When B2 DyMg is calculated with PBE, the bulk modulus B_0 is 40 GPa.
We ran r²SCAN on KLaHf2S6 (C2/m, no. 12) and found that its bulk modulus B_0 is 25 GPa.
When LuSF (P-3m1) is calculated with PBE, the bulk modulus B_0 is 82 GPa.
When chalcopyrite CuInSe2 (I-42d, no. 122) is calculated with r²SCAN, the bulk modulus B_0 is 61 GPa. Measurements on CuInSe2 (I-42d) find a bulk modulus of 48 GPa (chalcopyrite).